DFT results

Cu2AsSe2S (Cmc21) by HSE12 -> near-Fermi-level density of states (DOS, window half-width ≈ 0.4 eV) 0.359 states/eV per atom
Zr2PtNi2 (P4/mbm), Pd substituting for Pt, 1 in 6 by BEEF-vdW -> near-Fermi-level density of states (DOS, window half-width ≈ 0.4 eV) 0.718 states/eV per atom